DFT results

[DFT-PBEsol] NbTa2PS10 [Pmm2], under an applied pressure of 1.5 GPa (remark: doubtful: the cells may differ in a second way, such as a distortion that only some of them made, so their differences needn't come from the stated change): lattice constant a = 4.612 Å, b = 8.051 Å, unit cell dimension c = 7.862 Å, theoretical density = 4.587 g/cm^3, mean nearest-neighbor separation = 2.255 Å, smallest first-neighbour distance of tantalum = 2.315 Å